{"compound": "rutile-structured TiO2 with Ti-site co-substitution of 1 Ca and 2 Ta per 16-f.u. supercell", "system": "stress-free P1 cell, most stable atomic arrangement found, axes from the ideal rutile unit cell (a ≤ b)", "method": "LDA", "remark": "not checked against measurements; the rutile cell can't hold a distortion that may lower it", "unit-cell dimension a [angstrom]": 4.598, "b lattice parameter [angstrom]": 4.599, "unit-cell edge length c [angstrom]": 2.971, "unit-cell volume per formula unit (V/Z) [Å³]": 31.41, "greatest deviation of any interaxial angle from 90° [°]": 0.1}
{"compound": "gaseous HfBr(NMe2)", "system": "name: bromo(dimethylamido)hafnium", "method": "B2GP-PLYP-D3(BJ)//ωB97X-D3(BJ)", "remark": "not checked against measurements; the spin-orbit correction may lower a closed shell slightly too much", "vertical ionization energy [eV]": 6.72, "adiabatic ionization energy (AIE) [eV]": 6.44, "vertical electron affinity (VEA) [eV]": 0.47, "adiabatic EA [eV]": 0.65}
{"compound": "dehydrated amorphous SiO2 with strained, exposed Si sites and 1.4 free OH/nm²", "system": "Cl atom (bonded to Si of the surface) of reacted AlCl3 (split into AlCl2 (on O) and Cl (on Si)), at a coverage of 0.69/nm²", "method": "PBEsol ΔSCF on r2SCAN+rVV10 geometries", "remark": "its lab check passed, but had no case like this; one small patch, and a learned potential made the glass; the surface is metastable, as it has a lower form; other products may be lower", "E_B(Cl 2p3/2) (adsorbate-free surface E_vac = 0, calibrated to one experimental line) [eV]": 205.75}
{"compound": "gaseous YCl(NHMe)", "system": "name: chloro(methylamido)yttrium", "method": "ωB97M-V//ωB97X-D3(BJ)", "remark": "not checked against measurements", "adiabatic ionization energy (AIE) [eV]": 5.85}
{"compound": "gaseous TaS2", "system": "name: tantalum disulfide", "method": "ωB97M-V//ωB97X-D3(BJ)", "remark": "not checked against measurements; spin-contaminated", "vertical electron affinity (VEA) [eV]": 2.41, "adiabatic EA [eV]": 2.50, "negative-ion vertical detachment energy [eV]": 2.69}
{"compound": "one Cu atom adsorbed on two Rh monolayers grown pseudomorphically on Ir(111)", "method": "RPBE", "remark": "the same calculation in r2SCAN+rVV10 missed its lab check on metal adatoms; the added element's arrangement is assumed", "adsorption energy referenced to the isolated gas-phase atom (negative if bound) [eV]": -2.626}
{"compound": "the gas-phase dissociative electron attachment e⁻ + HfHCl3 → HfCl3⁻ + H", "method": "ωB97M-V//ωB97X-D3(BJ)", "remark": "not checked against measurements", "thermodynamic threshold energy at 0 K [eV]": 1.94}
{"compound": "C at the Σ9 (114)[1-10] symmetric tilt grain boundary in bcc Mo", "system": "one solute atom per 0.84 nm²", "method": "PBEsol", "remark": "the same calculation in r2SCAN missed its lab check", "solute binding energy at the most stable site relative to an interstitial site in bulk Mo, negative if bound [eV]": -2.77}
{"compound": "a-In–Ga–Zn–O with cation ratio In:Ga:Zn = 2:1:1", "system": "In atom (bonded to 6 O; 2.89 Å from the defect) at interstitial H (charge -1; as a hydroxyl; nearest metals Ga at 2.5 Å, Ga at 2.6 Å, In at 2.7 Å, In at 2.7 Å and In at 2.8 Å)", "method": "r2SCAN", "remark": "not checked against measurements; a learned potential made the glass; metals trap two of the electrons, and in HSE06 such forms are almost never as stable as charge +1; includes a lasting rearrangement of the glass; without the cell's charged background, about 0.2 eV higher per unit of positive charge; with the core hole its sign may differ", "initial-state In 1s core-level binding energy shift relative to the In average in the defect-free film [eV]": -0.59, "initial-state contribution to the In 1s binding energy shift, referenced to the same atom with no defect present [eV]": 0.14}
{"compound": "clean (001) surface of C54-type TiSi2", "system": "reaction MoO2Cl2 → MoOCl2* + O* at a full inhibitor layer of pyridine (bound by pyridine → C5H4N* + H*; 3.8 per nm²), in-plane cell area 1.57 nm²", "method": "r2SCAN+rVV10", "remark": "not checked against measurements; the slab has a lower form", "energy change of reaction from isolated reactants to adsorbed products [eV]": -2.28}
{"compound": "diamond cubic Si", "space_group": "Fd-3m, no. 227", "system": "Pt-Na pair (Pt_Si–Na_i), N↑ − N↓ equivalent to 1 μB at q = +2 and 0 μB at q = +1", "method": "HSE06", "remark": "the spin is unsure; the pair isn't bound at some charges; one charge would lose its carrier to a band; such energies were too low in their lab check", "E_em for electron capture at q = +2 (vertical, if radiative) [eV]": 0.99, "vertical photoionization energy for hole emission from charge state +2 [eV]": 0.15}
{"compound": "bare Ru(0001) surface", "system": "Cl atom (bonded to 3 Ru of the surface) of the adsorbed product of the step HfCl4 → HfCl3* + Cl*, at a coverage of 0.99/nm²", "method": "RPBE ΔSCF on r2SCAN+rVV10 geometries", "remark": "its lab check passed, but had no case like this; the product may have lower forms", "Cl 2p3/2 binding energy (referenced to the Fermi level, calibrated to one measured line) [eV]": 198.92}
{"compound": "a-In–Ga–Zn–O with cation ratio In:Ga:Zn = 1:2:1", "system": "O atom (bonded to 2 In and 1 Ga at 1.86 to 2.13 Å) (the higher in coupling of 2 such), pristine structure from quench run 4", "method": "LAK on r2SCAN geometries", "remark": "such values missed their lab check; a learned potential made the glass", "oxygen-17 quadrupolar coupling C_Q [MHz]": 6.29}
{"compound": "monoclinic HfO2", "system": "N-H pair (N_O–H_i), on O bonded to 3 Hf at 2.08 Å on average, magnetization 1 μB per cell at charge +3 and 0 μB per cell at charge +2, not the lowest-energy form at charge +2", "method": "DD-r2SCAN", "remark": "one charge is never the lowest (negative U); it has rearranged away from the named sites; the pair isn't bound at some charges; the host also self-traps holes; such values missed their lab check", "vertical photoluminescence energy for hole capture at charge +2 [eV]": 0.69, "vertical photoionization energy for hole emission from charge state +3 [eV]": 3.80}
{"compound": "Σ13 (431)[-111] symmetric tilt grain boundary in rock-salt MgO", "method": "r2SCAN", "remark": "not checked against measurements", "work of decohesion to relaxed, pristine free surfaces [J m⁻²]": 2.85, "ideal work of cleavage of the bulk crystal on the GB planes [J m⁻²]": 5.31}
{"compound": "Si substituting for Sc at the coincidence interface of Al3Sc(111) with two sheets of graphene", "system": "one solute atom per 0.87 nm², matched at 3:16 surface cells, rotated by 30°, graphene strained by 1.8% and 1.8%", "method": "r2SCAN+rVV10", "remark": "not checked against measurements; an idealized interface, with no sites tried inside the graphene", "fracture-surface segregation energy of a substitutional solute relative to bulk Al3Sc, solute on the Al3Sc side (negative if bound) [eV]": -1.56}
{"compound": "RuCp2 adsorbed on amorphous InGaZnO4 with 6.9 OH per nm²", "system": "coverage 0.86 per nm², intact", "method": "r2SCAN+rVV10", "remark": "one small patch, and a learned potential made the glass; the surface is metastable, as it has a lower form", "Bader net charge on the adsorbed molecule or its fragments [e]": 0.04, "vacuum level shift upon adsorption [eV]": -0.33}
{"compound": "gas-phase ion-pair formation e⁻ + SiCl3(OMe) → SiCl2(OMe)⁺ + Cl⁻ + e⁻", "method": "ωB97M-V//ωB97X-D3(BJ)", "remark": "not checked against measurements", "thermodynamic threshold energy at 0 K [eV]": 8.45}
{"compound": "Pt2Mo-type VNi2", "space_group": "Immm", "method": "r2SCAN + spin-orbit coupling", "remark": "not checked against measurements", "ballistic conductance per unit area across the (001) plane [×10¹⁵ S/m²]": 0.591, "ballistic conductance per unit area across the (100) plane [×10¹⁵ S/m²]": 1.49, "ballistic conductance per unit area across the (010) plane [×10¹⁵ S/m²]": 1.14, "ballistic conductance per unit area across the (110) plane [×10¹⁵ S/m²]": 1.37, "ballistic conductance per unit area across the (101) plane [×10¹⁵ S/m²]": 1.42, "ballistic conductance per unit area across the (011) plane [×10¹⁵ S/m²]": 1.05}
{"compound": "SiBr2N(CH3)2* → SiBrN(CH3)2* + Br* on Si-terminated TiSi(210) (b < c < a)", "method": "harmonic transition-state theory on RPBE//rev-vdW-DF2", "log10 of the forward rate coefficient in s⁻¹ at 200 °C": 12.4, "log10 of the forward rate coefficient in s⁻¹ at 300 °C": 12.4, "log10 of the forward rate coefficient in s⁻¹ at 400 °C": 12.4, "log10 k_b (s⁻¹ per site, unit coverages) at 300 °C": 12.3}
{"compound": "hexagonal AlN", "space_group": "P6_3mc, no. 186", "system": "recoiling N atom, wurtzite phase, 20.6 eV PKA bonded to 4 Al, 192 atoms, T = 0 K, launched ~3° off [11-20] and 38° off the vector to a bonded neighbor, aimed to miss the N atom 3.1 Å ahead by 0.2 Å, one MD run", "method": "HSE06 on r2SCAN geometries", "remark": "not checked against measurements", "total formation energy of the relaxed residual defects [eV]": 9.02}
{"compound": "C-type Sc2O3", "system": "C atom occupying a Sc lattice site (C_Sc), substitutional on Wyckoff letter d (multiplicity 24), surrounded by 6 oxygen atoms averaging 2.12 Å away", "method": "HSE06", "remark": "the host's gap may be too narrow; this method missed its lab check", "charge-state transition level (-1/+1) referenced to the VBM [eV]": 3.90, "charge-state transition level (-1/+1) under the CBM [eV]": 1.81}
{"compound": "the gas-phase reaction Y(EtCp)3 + NH3 → Y(EtCp)2(NH2) + EtCpH", "method": "PBE0-D3(BJ)", "remark": "not checked against measurements", "reaction enthalpy at 298 K [kJ mol⁻¹]": 85.3, "ΔrS(298 K, 1 bar) [J/(mol K)]": 57}
{"compound": "second intermediate in the aqueous cleavage of the Si-O bond of Si(OH)F2-OSiH3 (a cluster model of SiO2) by water (helped by NH4⁺)", "system": "3 further explicit waters, etchant at 1 mol/L, associative path; at this point: adduct", "method": "ωB97M-V/SMD//B3LYP-D4", "Wiberg bond index (WBI) for the Si-O bond to the departing group": 0.65, "partial charge on the central Si from IAO population analysis [e]": 1.95, "net atomic charge of the leaving O from IAO population analysis [e]": -1.01}